Simulation summary

Calculations on Zr₆WPt (space group I4/mmm) (-1.6% uniaxial deformation along [110]) with r²SCAN yield a minimum optical phonon frequency ω_min at the Γ point (imaginary modes negative) of 98.91 cm-1.